Computed values

Within r2SCAN+rVV10, the reaction Si-O + HCl → Si-Cl + H-O of one molecule with one Si-O bond in borosilicate glass with four B to 15 Si (modelled as Si30B8O72) (at one 1.63 Å bond picked for a low product, with the attacked Si bonded to 4 O, and the leaving O to 1 B and 1 Si at an angle of 137° to the bond, in the product) (remark: the glass is a bond-switching model) is found to have a d(Si–O) between the attacked and leaving atoms of 3.04 Å, a Si–Cl distance (attacked atom to the molecule's Cl) of 2.05 Å, a distance between the Cl of the molecule and the transferred H of 2.23 Å and an O(leaving)–H(transferred) distance of 0.97 Å.